Calculated properties

We ran SCAN on NaCl-type zinc telluride (remark: doubtful: it includes the strain energy of another functional's geometry) and found that its formation energy per atom is -0.15 eV per atom. As measured, ZnTe (F-43m) has a formation enthalpy of -30 kcal/mol (298 K).

We ran GGA-PBEsol on Co2Al2SiGe (P4/nmm) (2/2 superlattice) and found that its formation energy per atom is -0.45 eV per atom.

When Ti3Sn (Pm-3m) is calculated with HSE06 (remark: doubtful: it includes the strain energy of another functional's geometry), the formation energy per atom is -0.28 eV per atom.

When WCr5 (Cmmm) is calculated with RPA@r2SCAN, the formation energy per atom is 0.06 eV per atom.

We ran GGA-PBEsol on LaAsTe (Pnma) and found that its formation energy per atom is -1.27 eV per atom.

We ran SCAN+rVV10 on Ni6SiGe (R-3m) (2/2 superlattice) (remark: doubtful: it includes the strain energy of another functional's geometry) and found that its formation energy per atom is -0.39 eV per atom.

We ran OFR2 on Pt2Pd2Fe3Co3 (Pmm2) (1 + 1 superlattice) (remark: doubtful: it includes the strain energy of another functional's geometry) and found that its formation energy per atom is -0.03 eV per atom.

We ran LDA on ScNbN2 (R3m) (remark: doubtful: it includes the strain energy of another functional's geometry) and found that its formation energy per atom is -1.98 eV per atom.

When MoWCoNi (P4/mmm) (2/2 superlattice) is calculated with r²SCAN (remark: doubtful), the formation energy per atom is 0.09 eV per atom.

We ran GGA-PBEsol on LaRuAl3 (Pm-3m) and found that its formation energy per atom is -0.48 eV per atom.

We ran LAK on YCoFeSiGe (P-4m2) (1 + 1 superlattice) and found that its formation energy per atom is -0.33 eV per atom.

When Cd4SSeTe2 (I-4) is calculated with TM (remark: doubtful: it includes the strain energy of another functional's geometry), the formation energy per atom is -0.43 eV per atom.

When NbAsP (P2/c) (2/2 superlattice) is calculated with PET-MAD-S 1.6 (machine-learned potential), the formation energy per atom is -0.67 eV per atom.

We ran GGA-PBEsol on Mg2Ag2AsP (P4/nmm) (2 + 2 superlattice) and found that its formation energy per atom is -0.30 eV per atom.

We ran LDA on W2HfVS8 (Pmm2) (1/1 superlattice) (remark: doubtful: it includes the strain energy of another functional's geometry) and found that its formation energy per atom is -1.07 eV per atom.

When Fe2C (Pnnm) is calculated with GGA-PBEsol, the formation energy per atom is -0.04 eV per atom. In the lab, Fe2C (phase not stated) shows a formation enthalpy of 20.6 kJ/mol (298 K).

We ran LDA on LiPd2 (Fd-3m) (remark: doubtful: it includes the strain energy of another functional's geometry) and found that its formation energy per atom is -0.18 eV per atom.

When LaPdGe2Si (I4mm) is calculated with WC (remark: doubtful: it includes the strain energy of another functional's geometry), the formation energy per atom is -0.75 eV per atom.

We ran GGA-PBEsol on WPt2 (Immm) and found that its formation energy per atom is -0.36 eV per atom.

We ran r²SCAN on Ag2Ga (Cmcm) and found that its formation energy per atom is 0.01 eV per atom.

We ran r2SCAN+rVV10 on Cr4In (I4/m) (remark: not the ground state; doubtful: it includes the strain energy of another functional's geometry) and found that its formation energy per atom is 0.47 eV per atom.

When Al2Te3 (aluminium telluride) (I41md) is calculated with PET-OMat-S (machine-learned potential), the formation energy per atom is -0.44 eV per atom. As measured, Al2Te3 (phase not stated) has a formation enthalpy of -318.8 kJ/mol (298 K).

We ran SCAN on MoSi2-type Ti2Zn (I4/mmm) (remark: doubtful: it includes the strain energy of another functional's geometry) and found that its formation energy per atom is -0.23 eV per atom.

We ran r²SCAN on Pt6AgAu (P4/mmm) (3/3 superlattice) and found that its formation energy per atom is 0.03 eV per atom.

When ZrMnCoSn (F-43m) is calculated with PET-OMat-S (machine-learned potential), the formation energy per atom is -0.22 eV per atom.

We ran revTPSS on HfMn2AsP (Pmmn) (2 + 2 superlattice) (remark: doubtful: it includes the strain energy of another functional's geometry) and found that its formation energy per atom is -0.59 eV per atom.

We ran PET-OMat-S (machine-learned potential) on SrLaCuSTe2 (Cmcm) and found that its formation energy per atom is -1.39 eV per atom.

We ran GGA-PBEsol on TiAu2 (I4/mmm) and found that its formation energy per atom is -0.48 eV per atom.

When Y6PdPtZn4 (Pmmm) (2/2 superlattice) is calculated with r²SCAN, the formation energy per atom is -0.66 eV per atom.

When BaLaLuO2 (P4/mmm) (1/1 superlattice) is calculated with SOGGA, the formation energy per atom is -2.23 eV per atom.

We ran rMS-RPBEl on HfVSe4 (P-3m1) (remark: doubtful: it includes the strain energy of another functional's geometry) and found that its formation energy per atom is -0.91 eV per atom.

When Cs6TeSe5 (P31m) is calculated with WC (remark: doubtful: it includes the strain energy of another functional's geometry), the formation energy per atom is -1.11 eV per atom.